Computed values

SevenNet-0 (machine-learned potential) gives Sr2CaAl (P4mm) (remark: doubtful: it relaxed to a cell whose proportions differ from the given one's by over 8%) a Hill shear modulus of 7.08 GPa, an E$_{Hill}$ of 18.52 GPa, a single-crystal elastic constant C11 of 26.36 GPa, a single-crystal elastic constant C12 of 12.08 GPa, a single-crystal elastic constant C13 of 11.42 GPa and a single-crystal elastic constant C33 of 23.11 GPa.